First-principles data

formula; space group; functional; surface energy [J/m²]
(001) Bi₂Cu₄Sb₂O₄S₅ surface; I4/mmm, tetragonal; r2SCAN+rVV10; 0.22
(301) NaCu₃Mn₄O₁₂ surface; Im3̄, cubic; r2SCAN; 1.46